Task: estimate the r2SCAN+rVV10 result for a lone Ru adatom on the Zr-alloyed Cu(111) surface, with Zr in 25% of top-layer sites (remark: the adatom is metastable, as it's lower once it enters or rearranges the surface; the added element's arrangement is assumed).
Answer: closest Zr separation at the energetically most favourable adsorption site 2.24 Å, adsorption height at the most stable site, measured from the clean surface's topmost atom 1.34 Å, atoms-in-molecules (AIM) charge at the lowest-energy site -0.78 e and absolute Hirshfeld spin moment of the adatom at its most stable site 0.00 Bohr magnetons

Task: estimate the r2SCAN+rVV10 result for one adsorbed N atom on the bare (100) surface of ZrN (remark: the program warned about an electronic state).
Answer: closest Zr separation at the energetically most favourable adsorption site 2.00 Å, adsorption height at the most stable site, measured from the clean surface's topmost atom 1.57 Å, atoms-in-molecules (AIM) charge at the lowest-energy site -1.42 e and absolute Hirshfeld spin moment of the adatom at its most stable site 0.00 Bohr magnetons